Computed values

r²SCAN+U gives Ni₅O₈ (space group No. 166) a shear modulus of elasticity of 75 GPa and an elastic modulus (E) of 189 GPa. DFT (r2SCAN) predicts that NiZnAl4 (space group P4/mmm) has an atomic volume of 16 Å^3/atom.